With DD-r2SCAN, we obtain for the W_Hf defect in monoclinic hafnium oxide (in its lowest form at each charge) (remark: the supercell may bias an open shell's anisotropy; not checked against measurements) a slope of the formation energy with tensile biaxial strain in the (001) plane (charge +1, Fermi level at the valence band top) of 119 meV/% and a slope of the formation energy with tensile strain under uniaxial stress along [100] (charge +1, Fermi level at the valence band top) of 70 meV/%.
With DFT-HSE06, we obtain for the V_Zr defect in HZO [Pc, #7] (an ordered alloy, in its lowest form at each charge) (remark: not checked against measurements) a slope of the formation energy with tensile biaxial strain in the (001) plane (charge -4, Fermi level at the valence band top) of -128 meV/% and a slope of the formation energy with tensile strain under uniaxial stress along [100] (charge -4, Fermi level at the valence band top) of 42 meV/%.